Q: What does ωB97X-D3(BJ) give for the gas-phase insertion Al(CH3)2Cl + SiH2 → Al(SiH2CH3)(CH3)Cl?
A: The r_Al–C (broken bond, product geometry) is 3.58 Å, the product Mayer bond order for the broken aluminum–carbon bond is 0.00, the new Al–Si bond length in the product is 2.43 Å, the Mayer bond order (MBO) of the newly formed Al–Si bond in the product is 0.93, the new Si–C bond length in the product is 1.88 Å and the Mayer bond order (MBO) of the newly formed Si–C bond in the product is 1.11.

Task: estimate the ωB97X-D3(BJ) result for the transition state of the gas-phase reaction Al(CH3)3 + SiF(OH)(OSiH3)2 → Al(OSiF(OSiH3)2)(CH3)2 + CH4 (singlet path; second reactant: a molecular model of a silanol beside a fluoride; surface modeled: silica).
Answer: Al-C distance (breaking bond) 2.10 Å, Al–C Mayer BO (bond being broken) 0.74, H-O distance (breaking bond) 1.14 Å, H–O Mayer BO (bond being broken) 0.49, Al···O separation in the nascent bond 1.93 Å and Mayer bond order between the bond-forming Al and O atoms 0.52

Q: What does ωB97X-D3(BJ) give for the transition state of the gas-phase ligand exchange Mo(CH2CHCH2)Cp(CO)2 + AlCl3 → Mo(CH2CHCH2)Cl(CO)2 + AlCpCl2 (singlet path, step 1 of 2)?
A: The distance between the Al and C atoms that become bonded in the reaction is 1.99 Å and the Mayer bond order (MBO) of the Al–C bond created during the reaction is 0.81.

Q: What does ωB97X-D3(BJ) give for an intermediate of the gas-phase ligand exchange Mo(CH2CHCH2)Cp(CO)2 + AlCl3 → Mo(CH2CHCH2)Cl(CO)2 + AlCpCl2 (singlet, both breaking and forming bonds present)?
A: The distance between the Al and C atoms that become bonded in the reaction is 1.99 Å and the Mayer bond order (MBO) of the Al–C bond created during the reaction is 1.04.

Task: estimate the ωB97X-D3(BJ) result for gaseous Al(nBu)Cl2 (name: butyldichloroaluminium).
Answer: Al–C distance (center to ligand) 1.934 Å, Al–Cl distance (center to ligand) 2.098 Å, narrowest C–Al–Cl angle 120 °, maximum C–Al–Cl valence angle 123 ° and Cl–Al–Cl interatomic angle 116 °

Q: What does ωB97X-D3(BJ) give for the transition state of the gas-phase ligand exchange CoCp2 + AlH3 → CoHCp + AlH2Cp (doublet path, step 1 of 2)?
A: The distance between the Al and C atoms that become bonded in the reaction is 2.27 Å and the Mayer bond order (MBO) of the Al–C bond created during the reaction is 0.47.

Task: estimate the PBE0-D3(BJ) result for gaseous AlMe2Cl(OMe2).
Answer: coordination bond length Al-C, central atom to ligand 1.958 Å, coordination bond length Al-Cl, central atom to ligand 2.166 Å, coordination bond length Al-O, central atom to ligand 1.978 Å, partial charge on the central Al from IAO population analysis 1.07 e and net Bader charge on the Al center 2.38 e

Task: estimate the ωB97X-D3(BJ) result for the gas-phase protolysis Al(CH3)3 + HCl → Al(CH3)2Cl + CH4.
Answer: length of the first reactant's aluminum–carbon bond undergoing reaction 1.96 Å, Mayer bond order of the reacting Al-C bond in the first reactant 1.05, Hirshfeld charge of Al in the first reactant 0.59 e, bond distance d(H–Cl) (reactant 2, reacting bond) 1.28 Å and H–Cl Mayer bond order in the second reactant (reacting bond) 0.99

Q: What does ωB97X-D3(BJ) give for an intermediate of the gas-phase ligand exchange RhCp(CO)2 + AlCl3 → RhCl(CO)2 + AlCpCl2 (singlet, both breaking and forming bonds present)?
A: The distance between the Al and C atoms that become bonded in the reaction is 2.03 Å and the Mayer bond order (MBO) of the Al–C bond created during the reaction is 0.95.

Q: What does ωB97X-D3(BJ) give for the transition state for the gas-phase ligand-exchange reaction Al(CH3)2Cl + SiH2Cl2 → Al(CH3)Cl2 + SiH2ClCH3 (singlet-state reaction)?
A: The Al-C distance (breaking bond) is 2.07 Å, the Al–C Mayer BO (bond being broken) is 0.60, the Si-Cl distance (breaking bond) is 2.37 Å, the Si–Cl Mayer BO (bond being broken) is 0.60, the Al···Cl separation in the nascent bond is 2.22 Å and the Mayer bond order between the bond-forming Al and Cl atoms is 0.73.

Task: estimate the ωB97X-D3(BJ) result for an intermediate species in the vapor-phase ligand exchange of In(CH3)3 with Al(C2H5)3 producing In(C2H5)(CH3)2 and Al(C2H5)2(CH3) (singlet, both breaking and forming bonds present).
Answer: distance between the Al and C atoms that become bonded in the reaction 2.12 Å and Mayer bond order (MBO) of the Al–C bond created during the reaction 0.70

Task: estimate the ωB97X-D3(BJ) result for an intermediate of the gas-phase ligand exchange Ru(EtCp)(dmpd) + Al(CH3)3 → Ru(EtCp)(CH3) + Al(dmpd)(CH3)2 (singlet, with both the old and the new bonds; dmpd: 2,4-dimethylpentadienyl).
Answer: distance between the Al and C atoms that become bonded in the reaction 2.31 Å and Mayer bond order (MBO) of the Al–C bond created during the reaction 0.37

Q: What does PBE0-D3(BJ) give for gaseous Al(C2H5)I2?
A: The Al–C(ligand) bond length at the Al centre is 1.945 Å, the Al–I(ligand) bond length at the Al centre is 2.472 Å, the q(Al) from IAO population analysis, central atom is 0.70 e and the net Bader charge on the Al center is 2.18 e.

Task: estimate the PBE0-D3(BJ) result for gaseous AlMeCl2(PMe3).
Answer: coordination bond length Al-C, central atom to ligand 1.946 Å, coordination bond length Al-Cl, central atom to ligand 2.149 Å, coordination bond length Al-P, central atom to ligand 2.432 Å, partial charge on the central Al from IAO population analysis 0.85 e and net Bader charge on the Al center 2.36 e

Task: estimate the ωB97X-D3(BJ) result for an intermediate of the gas-phase ligand exchange Al(CH3)2Cl + Al(C2H5)3 → Al(C2H5)(CH3)Cl + Al(C2H5)2(CH3) (singlet, with both the old and the new bonds).
Answer: Al-C distance (shorter bond that the reaction breaks) 2.09 Å, Al-C Mayer bond order (shorter bond that the reaction breaks) 0.61, Al-C distance (longer bond that the reaction breaks) 2.16 Å, Al-C Mayer bond order (longer bond that the reaction breaks) 0.53, Al–C distance for the shorter bond formed in the reaction 2.10 Å and Al–C bond order (Mayer) for the shorter of the bonds formed in the reaction 0.59

Task: estimate the ωB97X-D3(BJ) result for the reactant complex of the gas-phase reaction Al(CH3CH(CH3)O)(CH3)2 + cyclo[NHSiH2NHSiH2] → Al(cyclo[NSiH2NHSiH2])(CH3CH(CH3)O)(CH3) + CH4 (singlet; second reactant: a molecular model of a silazane ring of two Si; surface modeled: silicon nitride).
Answer: d(Al–C) for the bond broken by the reaction 1.97 Å, Al-C Mayer bond order (bond broken by the reaction) 1.09, d(H–N) for the bond broken by the reaction 1.01 Å, H-N Mayer bond order (bond broken by the reaction) 0.90, distance between the Al and N atoms that become bonded in the reaction 2.02 Å and Mayer bond order (MBO) of the Al–N bond created during the reaction 0.51